According to LAK on r2SCAN geometries, a Ga atom (bonded to 5 O; 3.93 Å from the defect) at an O vacancy (charge 0; the missing O was bonded to 2 In and 1 Ga; nearest metals In at 1.4 Å, Ga at 1.7 Å, In at 2.2 Å, Ga at 3.7 Å and Ga at 3.7 Å) in InGaZnO$_4$ in the amorphous state (remark: such values missed their lab check; a learned potential made the glass) has a quadrupole interaction constant C_Q of the ⁷¹Ga nucleus of 15.0 MHz.